First-principles data

| formula | system | functional | remark | transition-state energy (relative to the separated reactants) [eV] | shift of the transition-state energy by the inhibitor (inhibited less uninhibited surface, each at its best site) [eV] |
|---|---|---|---|---|---|
| clean Mo(110) | reaction MoO2(acac)2 → MoO(acac)2* + O* (MoO2(acac)2 = bis(acetylacetonato)dioxomolybdenum) at a full inhibitor layer of butanethiol (bound by BuSH → C4H9S* + ½ H2; 5.9 per nm²), less one molecule per cell,, 1.54 nm² cell | optB88-vdW//r2SCAN+rVV10 | not checked against measurements; the inhibitors move aside, over an unknown barrier; the top may be a constrained point on the way into the layer | 1.53 | 7.19 |